Simulation summary

Q: What does r2SCAN give for the MnP-type NiSi (101) twin boundary with Mo in place of Ni (0.99 solute atoms per nm²) (remark: a lower structure may exist)?
A: The closest Mo-Si approach is 2.37 Å, the closest Mo-Ni approach is 2.75 Å, the q_Bader(Mo solute) is 0.46 e and the normal expansion relative to the clean grain boundary is 0.11 Å.